Simulation summary

Calculations on a surface Hf atom (bonded to 3 O and 3 F, and to O of the adsorbate; 2.7 Å below the adsorbate-free surface's top heavy atom) beside intact adsorbed MoO2Cl2 on amorphous HfO<sub>2</sub> with 6.7 F atoms/nm² (adsorbate coverage of 0.84 per nm²) with HSE06 ΔSCF on r2SCAN+rVV10 geometries (remark: its lab check passed, but had no case like this; one small patch, and a learned potential made the glass; the surface is metastable, as it has a lower form; its calibration, in a metal, may not carry over; at best metastable, as a reacted form is lower; less sure for a transition metal in a compound) yield a Hf 4f7/2 BE (vs. E<sub>vac</sub> of the adsorbate-free surface, one-point calibration to experiment) of 22.64 eV.